Simulation summary

With HSE06@PBE, we obtain for table salt (ε_[111] = -1.5%, uniaxial) a calculated direct gap Eg,dir of 6.465 eV. Experiment gives unstrained NaCl (Fm-3m) a band gap of 8.6 eV (298 K). With PBEsol, we obtain for Mn4Ga3Al in Pmmm an electronic density of states near the Fermi level (within about 0.2 eV) of 0.479 states/eV per atom, a spin polarization ratio near the Fermi energy of -28.04 % and a largest single-site spin moment (m_max) of 2.383 μ_B.